{"formula": "V_O near the a-SiO₂/a-InGaZnO₄ interface, model 2", "case": "within non-crystalline InGaZnO₄, 0.5 Å from interface no. 2", "xc": "TASK", "remark": "one site in one model; shallow levels aren't counted; the defect moves or rebonds away from this site; a lower structure may be missing", "lowest-formation-energy charge state with the Fermi level at the valence band edge of amorphous InGaZnO₄ [e]": 2, "q(E_F = E_CBM), a-InGaZnO₄ [e]": 0.00}